* a-SiO2 with an OH site density of 4.1 sites/nm², pinacolborane adsorbed, 1.45 nm² cell: r2SCAN+rVV10 (remark: one patch of a glass that a learned potential made; the slab has a lower form) adsorption-induced dipole moment per cell, positive if its positive end points away from the surface -0.07 e Å, ZPE correction to the adsorption energy 0.05 eV, entropy change upon adsorption within the harmonic approximation, T = 250 °C, p = 1 bar -177 J/(mol K)
* Si(100)-(2×1), with one H on each dimer atom, acetylacetone (enol) adsorbed, 1.18 nm² cell: r2SCAN+rVV10 adsorption-induced dipole moment per cell, positive if its positive end points away from the surface 0.57 e Å, ZPE correction to the adsorption energy 0.03 eV, entropy change upon adsorption within the harmonic approximation, T = 250 °C, p = 1 bar -168 J/(mol K)
* amorphous Al2O3 with 7.2 OH per nm², H2 adsorbed on a full inhibitor layer of benzenethiol (bound by PhSH + OH* → C6H5S* + H2O; 2.7 per nm²), 1.11 nm² cell: r2SCAN+rVV10 (remark: includes a surface proton's move; one patch of a glass that a learned potential made; the reference surface relaxed to a lower form; the slab has a lower form) adsorption-induced dipole moment per cell, positive if its positive end points away from the surface 0.11 e Å, ZPE correction to the adsorption energy 0.08 eV, entropy change upon adsorption within the harmonic approximation, T = 250 °C, p = 1 bar -93 J/(mol K)
* bare TiN(100), tetrakis(dimethylamido)hafnium adsorbed, 1.16 nm² cell: r2SCAN+rVV10 adsorption-induced dipole moment per cell, positive if its positive end points away from the surface 0.23 e Å, adsorption-induced change in work function, ΔW -0.39 eV, ZPE correction to the adsorption energy 0.12 eV, entropy change upon adsorption within the harmonic approximation, T = 250 °C, p = 1 bar -300 J/(mol K)
* a-Si3N4 surface bearing 4.3 NH2 groups and 4.3 NH groups per nm², trihydrido(trimethylamine)aluminium adsorbed, 1.16 nm² cell: r2SCAN+rVV10 (remark: one patch of a glass that a learned potential made; the slab has a lower form) adsorption-induced dipole moment per cell, positive if its positive end points away from the surface -0.05 e Å, ZPE correction to the adsorption energy 0.07 eV, entropy change upon adsorption within the harmonic approximation, T = 250 °C, p = 1 bar -179 J/(mol K)
* clean (110) facet of Mo, H2O adsorbed on a full inhibitor layer of trimethoxy(propyl)silane (bound by Si(nPr)(OMe)3 → SiC5H13O2* + CH2O* + ½ H2; 2.0 per nm²), 1.54 nm² cell: r2SCAN+rVV10 adsorption-induced dipole moment per cell, positive if its positive end points away from the surface 0.12 e Å, adsorption-induced change in work function, ΔW -0.15 eV, ZPE correction to the adsorption energy 0.10 eV, entropy change upon adsorption within the harmonic approximation, T = 250 °C, p = 1 bar -152 J/(mol K)
* clean (111) facet of Cu, acetic acid adsorbed, 0.88 nm² cell: r2SCAN+rVV10 adsorption-induced dipole moment per cell, positive if its positive end points away from the surface 0.54 e Å, adsorption-induced change in work function, ΔW -1.10 eV, ZPE correction to the adsorption energy 0.00 eV, entropy change upon adsorption within the harmonic approximation, T = 250 °C, p = 1 bar -150 J/(mol K)
* ruthenium (0001) surface with an ordered (2×2) oxygen adlayer in hcp hollows at 1/4 monolayer coverage, tetrakis(dimethylamido)hafnium adsorbed, 1.01 nm² cell: r2SCAN+rVV10 (remark: crowded by its periodic images) adsorption-induced dipole moment per cell, positive if its positive end points away from the surface 0.76 e Å, adsorption-induced change in work function, ΔW -1.36 eV, ZPE correction to the adsorption energy 0.16 eV, entropy change upon adsorption within the harmonic approximation, T = 250 °C, p = 1 bar -305 J/(mol K)
* clean (110) facet of W, tricarbonyl(trimethylenemethane)ruthenium adsorbed, 1.13 nm² cell: r2SCAN+rVV10 (remark: the adsorbed molecule has a nearly broken bond) adsorption-induced dipole moment per cell, positive if its positive end points away from the surface 0.09 e Å, adsorption-induced change in work function, ΔW -0.15 eV, ZPE correction to the adsorption energy -0.20 eV, entropy change upon adsorption within the harmonic approximation, T = 250 °C, p = 1 bar -245 J/(mol K)
* a-HfO2 with an OH site density of 6.7 sites/nm², tricarbonyl(2,3-dimethylbutadiene)ruthenium adsorbed, 1.19 nm² cell: r2SCAN+rVV10 (remark: one patch of a glass that a learned potential made) adsorption-induced dipole moment per cell, positive if its positive end points away from the surface -0.07 e Å, ZPE correction to the adsorption energy 0.03 eV, entropy change upon adsorption within the harmonic approximation, T = 250 °C, p = 1 bar -199 J/(mol K)
* a-MoO3 with 4.1 OH/nm² (Mo native oxide model), bis(acetylacetonato)dioxomolybdenum adsorbed, 1.46 nm² cell: r2SCAN+rVV10 (remark: one patch of a glass that a learned potential made) adsorption-induced dipole moment per cell, positive if its positive end points away from the surface 0.84 e Å, ZPE correction to the adsorption energy 0.02 eV, entropy change upon adsorption within the harmonic approximation, T = 250 °C, p = 1 bar -216 J/(mol K)
* bare C54-TiSi2(001), tricarbonyl(trimethylenemethane)ruthenium adsorbed, 1.57 nm² cell: r2SCAN+rVV10 (remark: the slab has a lower form) adsorption-induced dipole moment per cell, positive if its positive end points away from the surface -0.34 e Å, adsorption-induced change in work function, ΔW 0.38 eV, ZPE correction to the adsorption energy -0.04 eV, entropy change upon adsorption within the harmonic approximation, T = 250 °C, p = 1 bar -246 J/(mol K)
* a-TiO2 with an OH site density of 4.1 sites/nm², H2 adsorbed on a full inhibitor layer of bis(dimethylamino)dimethylsilane (bound by SiMe2(NMe2)2 + H* → SiC4H12N* + C2H7N; 2.0 per nm²), 1.46 nm² cell: r2SCAN+rVV10 (remark: one patch of a glass that a learned potential made) adsorption-induced dipole moment per cell, positive if its positive end points away from the surface 0.01 e Å, ZPE correction to the adsorption energy 0.08 eV, entropy change upon adsorption within the harmonic approximation, T = 250 °C, p = 1 bar -89 J/(mol K)
* a-Ta2O5 with an OH site density of 4.7 sites/nm², H2O adsorbed on a full inhibitor layer of aniline (bound by aniline + OH* → C6H6N* + H2O; 3.9 per nm²), 1.27 nm² cell: r2SCAN+rVV10 (remark: one patch of a glass that a learned potential made; the slab has a lower form) adsorption-induced dipole moment per cell, positive if its positive end points away from the surface 0.16 e Å, ZPE correction to the adsorption energy 0.10 eV, entropy change upon adsorption within the harmonic approximation, T = 250 °C, p = 1 bar -145 J/(mol K)
* hydroxylated monoclinic ZrO2(-111), with 4.5 bridging OH per nm², carrying the product of O-H* + Ru(tmm)(CO)3 → O-Ru(CO)3(tmm·H)*, H2 adsorbed, 1.33 nm² cell: r2SCAN+rVV10 adsorption-induced dipole moment per cell, positive if its positive end points away from the surface 0.05 e Å, ZPE correction to the adsorption energy 0.10 eV, entropy change upon adsorption within the harmonic approximation, T = 250 °C, p = 1 bar -94 J/(mol K)
* clean (111) facet of Pt, H2O adsorbed on a full inhibitor layer of (dimethylamino)trimethylsilane (bound by SiMe3(NMe2) → SiC5H14N* + ½ H2; 1.8 per nm²), 1.67 nm² cell: r2SCAN+rVV10 adsorption-induced dipole moment per cell, positive if its positive end points away from the surface -0.18 e Å, adsorption-induced change in work function, ΔW 0.20 eV, ZPE correction to the adsorption energy 0.05 eV, entropy change upon adsorption within the harmonic approximation, T = 250 °C, p = 1 bar -123 J/(mol K)
* NiSi(010) without adsorbates, in the Pnma convention that takes b as the shortest axis, butanethiol adsorbed, 1.13 nm² cell: r2SCAN+rVV10 (remark: the slab has a lower form) adsorption-induced dipole moment per cell, positive if its positive end points away from the surface 0.53 e Å, adsorption-induced change in work function, ΔW -0.85 eV, ZPE correction to the adsorption energy 0.02 eV, entropy change upon adsorption within the harmonic approximation, T = 250 °C, p = 1 bar -180 J/(mol K)